Calculated properties

hexagonal GeO₂, (0001) surface, t_film = 7.5 Å / HSE06@PBE / ionization energy: 9.6 eV
Nb2AsP in Imm2, (010) surface, 3.4 Å film / PW91 / ionization energy: 4.9 eV